The band of the bend of SiH bonded to three Si (4 modes per cell) at the reacting site after the step Si-H* + RuCp2 → Si-Ru(C5H5)* + CpH on Si(100)-(2×1):H with one H bonded to each Si of every dimer (simulation cell of 1.2 nm²) was studied in rev-vdW-DF2 (remark: not checked against measurements; the product may have lower forms), where its infrared intensity (per cell, field normal to the surface) equals 0.2 km/mol.
Within DFT (PBEsol), the band of the twist of SiH2 bonded to two O (one mode per cell) at the reacting site after the step O-SiH2I* + H2O → O-SiH2(OH)* + HI (earlier: SiH2I2 binds at O-H and loses I as HI) on α-cristobalite SiO2(101) slab bearing 4.9 single silanols (≡Si-OH) per square nanometer of surface (simulation cell of 1.6 nm²) (remark: not checked against measurements; the product may have lower forms) is found to have an infrared intensity (per cell, field normal to the surface) of 3.4 km/mol.